DFT results

Al₆PAs₅ (space group C2, no. 5), (1 0 0) surface plane, 6.0 Å slab | HISS | calculated E_g (direct) 1.331 eV
MgZn2Te3 (space group I-4m2), (100) surface, 10.9 Å film | HISS | calculated E_g (direct) 3.061 eV
CaOBr (space group C2/m), sheet, 1 layer | LDA | calculated E_g (direct) 2.945 eV
InGaSSe₂ (space group R3m, no. 160), 2D sheet, 2 layers thick | HSE06+D3(BJ) (remark: doubtful: the run may have ended in a false, metastable or unconverged electronic or spin state) | calculated E_g (direct) 1.131 eV
SrCdAsI (space group R-3m, no. 166), 2D sheet, layer number N = 1 | HSE06+D3 | calculated E_g (direct) 1.449 eV
Zn₃SSeTe (space group Imm2, no. 44) | rSCAN | calculated E_g (direct) 1.584 eV
Li₂TiN₂ (space group P-3m1, no. 164), (11-20) surface plane, 4.6 Å slab | GW (G₀W₀@r2SCAN) | calculated E_g (direct) 2.834 eV
PdSe6I2 (space group P-1), sheet, 3 layers | HSE03 | calculated E_g (direct) 1.588 eV
CsAlSe₂ (space group C2/c, no. 15), (1 0 0) surface plane, 10.6 Å slab | LDA | calculated E_g (direct) 2.082 eV
Pb4Cd2S3Se3 (space group C2/m), (010) surface, 18.5 Å film | HISS+SOC | calculated E_g (direct) 1.017 eV
AsP₃ (space group Pm, no. 6), 2D sheet, layer number N = 1 | HSE12 | calculated E_g (direct) 2.987 eV
BaSrMgAs₂ (space group Cmc2₁, no. 36) | GGA-PBEsol | calculated E_g (direct) 1.090 eV